Computed values

1. rubidium potassium silver phosphide (Rb2KAg3P2) (R-3m): r2SCAN+rVV10 calculated energy band gap 1.62 eV
2. Mg-Ag-Ga compound Mg5Ag6Ga (Immm): DFT (r2SCAN) calculated energy band gap 0.00 eV
3. Ag-Zn-Al compound Ag3Zn2Al (Cmmm): DFT (r2SCAN) calculated energy band gap 0.00 eV
4. hafnium vanadium germanide (HfVGe) (I4/mmm): DFT (r2SCAN) calculated energy band gap 0.00 eV
5. antifluorite sodium monosulfide (Fm-3m): hybrid DFT (HSE06) calculated energy band gap 3.53 eV
6. Cu(NH3)2CO3 (P21/c): r2SCAN+U+rVV10 calculated energy band gap 2.21 eV
7. NaMg2GaS4 (I-42m): hybrid DFT (HSE06) calculated energy band gap 4.18 eV
8. C14H10O2 (P-1): hybrid DFT (HSE06) calculated energy band gap 3.33 eV
9. K2ScPaS4 (P2/m): hybrid DFT (HSE06) calculated energy band gap 0.00 eV
10. rubidium cerium cobalt sulfide (RbCeCoS3) (Cmcm): r2SCAN+rVV10 calculated energy band gap 0.00 eV
11. calcium magnesium oxide (Ca3MgO4) (Cmmm): hybrid DFT (HSE06) calculated energy band gap 5.61 eV
12. ramsdellite TiO2 (Pnma): hybrid DFT (HSE06) calculated energy band gap 4.14 eV [experiment: TiO2 (TiO2(B)): band gap = 3.0 eV (n-type)]
13. rubidium copper mercury fluoride (Rb4CuHg3F12) (I4/mmm): hybrid DFT (HSE06) calculated energy band gap 2.76 eV
14. Br2CeI2 (C2/c): r2SCAN+rVV10 calculated energy band gap 1.03 eV
15. thallium uranium plutonium oxide (Tl2UPuO6) (Fm-3m): hybrid DFT (HSE06) calculated energy band gap 2.60 eV
16. CrMnAl (I4mm): hybrid DFT (HSE06) calculated energy band gap 0.00 eV
17. strontium nickel silicide (SrNi2Si3) (Cmcm): DFT (r2SCAN) calculated energy band gap 0.00 eV
18. strontium hafnium oxide (Sr4HfO6) (R-3c): hybrid DFT (HSE06) calculated energy band gap 5.37 eV
19. ClGdO4Sb2 (P4/mmm): hybrid DFT (HSE06) calculated energy band gap 1.66 eV
20. K2PbO3 (Cmc21): DFT (r2SCAN) calculated energy band gap 1.83 eV
21. cesium cerium scandium sulfide (Cs3CeSc2S6) (C2/m): hybrid DFT (HSE06) calculated energy band gap 2.51 eV
22. cesium plutonium oxide (CsPu2O8) (P1): hybrid DFT (HSE06) calculated energy band gap 2.35 eV
23. Sc-Pd-In compound ScPd6In5 (Cmmm): DFT (r2SCAN) calculated energy band gap 0.00 eV
24. Cu3(PO4)2·H2O (C2/c): hybrid DFT (HSE06) calculated energy band gap 3.72 eV